Computed values

monoclinic Y2RhSi2 (#12), (010) face, film 4.2 angstroms in thickness
functional: r2SCAN
surface energy: 1.69 J/m^2

rhombohedral CoAg2Al2 (#160), (11-20) face, film 7.0 angstroms in thickness
functional: r2SCAN
near-Fermi-level density of states (DOS, window half-width ≈ 0.2 eV): 0.387 states/eV per atom
spin polarization around the Fermi energy: -17.73 %
largest on-site spin moment: 1.847 μB

tetragonal RbKBrI (#123), (110) face, film 10.4 angstroms in thickness
functional: HSE06+D3(BJ)
electron affinity χ: 1.41 eV

orthorhombic La2AlSi (#26)
functional: HSE06
theoretical VBM–CBM gap: 0.00 eV

tetragonal Ga2Al3N5 (#139), Zn substitutional on Al (site 1 of 2), 1/15 substitution
functional: LDA
remark: doubtful
total spin magnetic moment of the cell: 0.000 μB
largest on-site spin moment: 0.000 μB

orthorhombic Ti3S (#63)
functional: PBEsol
formation energy per atom: -0.95 eV per atom

tetragonal MnGaGe (#139)
functional: PBEsol
elastic constant C13: 79.32 GPa
elastic constant C33: 260.5 GPa
elastic constant C44: 83.96 GPa
largest on-site spin moment: 1.754 μB
Poisson's ratio (Voigt–Reuss–Hill average): 0.282
aggregate compressional wave velocity V_P: 5.417 km/s
measured: MnGaGe (Cu2Sb type, P4/nmm): ordered moment 1.66 μB (for Mn, M(I) site)

BaCo2N2, (101) film, about 8 Å thick (on the ordered crystal's own axes), with Zn for the outermost Co
functional: WC
near-Fermi-level density of states (DOS, window half-width ≈ 0.2 eV): 0.392 states/eV per atom
spin polarization around the Fermi energy: -7.78 %
largest on-site spin moment: 0.157 μB

trigonal HfTiSe2Te2 (#164), neutral Te vacancy defect, 54-atom supercell, referenced to the pure elements
functional: HSE06+D3(BJ)
remark: doubtful: it includes the strain energy of another functional's geometry
defect formation enthalpy ΔH_f: 3.40 eV

tetragonal Ga5PAs2Sb2 (#119), (100) face, film 4.1 angstroms in thickness
functional: HSE06
theoretical VBM–CBM gap: 1.50 eV

tetragonal CoIn6 (#123), Ga substitutional on In (site 1 of 3), 1/24 substitution
functional: PET-MAD-S 1.6 (machine-learned potential)
energy of substitution: 0.19 eV

chalcopyrite MgSnSb2, (110) face, film 4.6 angstroms in thickness
functional: r2SCAN
VBM depth below vacuum: 5.32 eV